First-principles data

r²SCAN and r²SCAN+rVV10 predicts that SiSeS in Cmmm has a static k value of 5.8.

r²SCAN+rVV10 predicts that Mg2Te3 (magnesium telluride) in C2/c has a constant-volume specific heat capacity at 298 K of 0.277 kJ/(kg K).